DLPNO-CCSD(T)/CBS//B3LYP-D4 plus ωB97M-V/SMD solvation run on aqueous oxidation of the Si-C bond of Si(OH)3-CH3 (a cluster model of a low-k organosilicate) by H2O2 with F⁻, 3 extra explicit H2O, preassociated etchant at 1 mol/L, multistep oxidation (remark: this method missed its lab check) finished: Gibbs energy barrier at 25 °C (largest rise from the reactants or any minimum reached first) = 147.3 kJ/mol, log10 of the Eyring rate per bond in s⁻¹ (25 °C, 1 mol/L of preassociated etchant) = -13.0
rev-vdW-DF2 run on CNH adsorbed on Si-terminated MnP-type RhSi(011) (axes b < a < c) finished: shortest bond from adsorbate C to surface Rh = 2.01 Å, shortest bond from adsorbate C to surface Si = 2.40 Å, shortest bond from adsorbate N to surface Si = 1.89 Å, C-N bond length within the adsorbate = 1.31 Å, N-H bond length within the adsorbate = 1.03 Å
scalar-relativistic r2SCAN run on two-atom system of uncharged Cl and Pb in free space, lowest state found, referenced to the free atoms (remark: not checked against measurements; lacks spin-orbit coupling, which matters here) finished: interaction energy (1.6 Å apart) = 12.19 eV, interaction energy (1.8 Å apart) = 2.731 eV, interaction energy (2 Å apart) = -1.556 eV, interaction energy (2.2 Å apart) = -3.316 eV
harmonic transition-state theory on RPBE//rev-vdW-DF2 run on loss of one H atom from adsorbed CH3C(CH2)N to the surface, forming CH2C(CH2)N* and H*, on Si-terminated TaSi2(10-12) (remark: the surface itself rearranges) finished: log10 of the forward rate constant in s⁻¹ (200 °C) = -1.2, log10 of the forward rate constant in s⁻¹ (300 °C) = 1.2, log10 of the forward rate constant in s⁻¹ (400 °C) = 2.9, log10 of the backward rate constant in s⁻¹ (300 °C, per site at unit coverages) = 2.9
ωB97M-V//ωB97X-D3(BJ) run on the gas-phase dissociation InClI2⁻ → InI2⁻ + Cl (remark: not checked against measurements) finished: dissociation energy at 0 K = 2.79 eV
scalar-relativistic r2SCAN run on two-atom system of uncharged K and Os in free space, lowest state found, referenced to the free atoms (remark: not checked against measurements; lacks spin-orbit coupling, which matters here) finished: interaction energy (1 Å apart) = 140.3 eV, interaction energy (1.1 Å apart) = 88.62 eV, interaction energy (1.2 Å apart) = 56.79 eV, interaction energy (1.3 Å apart) = 36.57 eV, interaction energy (1.4 Å apart) = 23.43 eV, interaction energy (1.5 Å apart) = 14.56 eV
r2SCAN+rVV10 run on bare W(110), reaction HfCl4 → HfCl3* + Cl* at a full inhibitor layer of isopropanol (bound by iPrOH → C3H7O* + ½ H2; 4.0 per nm²), 1.48 nm² cell (remark: not checked against measurements; the inhibitors move aside, over an unknown barrier) finished: reaction energy (from the separated reactants to the adsorbed products) = -1.20 eV
transition-state theory on r2SCAN+rVV10 run on amorphous SiO2 with 4.1 OH/nm², (benzene)(1,3-cyclohexadiene)ruthenium adsorbed on a full inhibitor layer of (dimethylamino)trimethylsilane (bound by SiMe3(NMe2) + H* → SiC3H9* + C2H7N; 2.8 per nm²), at a gas pressure of 10 Pa, in a 1.45 nm² simulation cell (remark: not checked against measurements; one patch of a glass that a learned potential made; the slab has a lower form; with estimated vibrations) finished: log10 of the equilibrium fractional coverage by the intact molecule, ignoring reactions (250 °C) = -8.7